formula  case  theory  remark  defect transition energy (-1/-2) measured upward from the top of the β-Ga₂O₃ valence band [eV]  defect transition energy (-2/-3) measured upward from the top of the β-Ga₂O₃ valence band [eV]
Ga vacancy near the interface of amorphous Al2O3 on β-Ga2O3(-201)  2.3 Å into the β-Ga2O3 from interface 1  HISS  one site in one model; the same calculation in HSE06 missed its lab check  2.62  2.98